Simulation summary

| Crystal | Symmetry | System | Functional | Remark | Result | experimental value |
|---|---|---|---|---|---|---|
| SnGe6Pb | P3m1 | biaxial ε_∥ = +1.5%, (0001) plane | SevenNet-0 (machine-learned potential) | - | atomic volume 28 Å³/atom | - |
| CuZnO2 | P3m1 | - | SevenNet-0 (machine-learned potential) | - | bulk modulus 123 GPa | - |
| zinc-blende ZnS | F-43m | +1.6% uniaxial strain along [001], other dimensions held | SCAN | - | CBM effective mass 0.18 m₀ | unstrained ZnS (cubic, F-43m): electron mass 0.34 m_e |
| CdZn4S5 | I-4m2 | - | DFT-PBE | - | a-axis lattice constant 3.906 Å; unit-cell edge length c 27.89 Å; density 4.171 g cm⁻³; avg. NN distance r_NN 2.383 Å | - |
| TiVO3 | R-3 | biaxial ε_∥ = +2%, (0001) plane | DFT-PBE | not the ground state | maximum site-projected spin moment 1.565 μB; E_strained − E_unstrained 6.342 meV atom⁻¹; mean in-plane stress σ_∥ (positive = tensile) 5.195 GPa | - |
| BaPbSn2O6 | P4/mmm | - | DFT (r2SCAN) | doubtful | harmonic mean of the directional hole effective masses 1.422 m₀ | - |
| galena (PbS) | Fm-3m | - | PET-OMAD-S (machine-learned potential) | - | Voigt–Reuss–Hill shear modulus 25.16 GPa; isotropic Young's modulus in the Voigt–Reuss–Hill (VRH) scheme 65.17 GPa; C11 135.8 GPa; C12 11.63 GPa; C44 12.30 GPa; Poisson's ratio (Voigt–Reuss–Hill average) 0.295 | shear modulus 33 GPa (cubic, polycrystal, 293 K), Young's modulus 84 GPa (cubic, 293 K, polycrystal average from single-crystal data), C11 127 GPa (rock salt, 300 K), C12 29.8 GPa (galena, single crystal, 298 K), C44 25 GPa (galena, single crystal, 298 K), Poisson's ratio 0.27 (polycrystal) |
| V2WTi2C5 | R-3m | - | rev-vdW-DF2 | - | average DOS within approximately ±0.2 eV of the Fermi level 0.357 states/eV per atom | - |
| Li2VNbO6 | R3 | - | DFT (LDA) | - | formation energy per atom -2.7 eV/atom | - |
| NiCuAl | P3m1 | - | EAM (force field) | doubtful: it relaxed to a cell whose proportions differ from the given one's by over 8% | Voigt–Reuss–Hill shear modulus 24.66 GPa; isotropic Young's modulus in the Voigt–Reuss–Hill (VRH) scheme 65.89 GPa; C11 109.6 GPa; C12 48.85 GPa; C13 38.93 GPa; C33 131.1 GPa | - |
| TaWMo2Se8 | P3m1 | biaxial ε_∥ = -2%, (0001) plane | GFN1-xTB (tight binding) | - | average DOS within approximately ±0.4 eV of the Fermi level 0.297 states/eV per atom; E_strained − E_unstrained 8.513 meV atom⁻¹; mean in-plane stress σ_∥ (positive = tensile) -3.628 GPa | - |
| ZrPt2Se6 | P-3m1 | - | DFT (LDA) | - | average DOS within approximately ±0.2 eV of the Fermi level 0.164 states/eV per atom | - |
| HfCrSb2 | P-3m1 | - | DFT-PBEsol | not the ground state | formation energy per atom -0.2 eV/atom | - |
| TiMo3N4 | P2/m | biaxial ε_∥ = -0.8%, (001) plane | SevenNet-l3i5 (machine-learned potential) | - | E_strained − E_unstrained 2.307 meV atom⁻¹; mean in-plane stress σ_∥ (positive = tensile) -4.718 GPa | - |
| MgGeN2 | P3m1 | at p = 4 GPa | DFT-PBEsol | - | atomic volume 12 Å³/atom | - |
| Hf2ZrSnSe8 | I-42m | - | r2SCAN+rVV10 | - | computed band gap E_g 0.7 eV | - |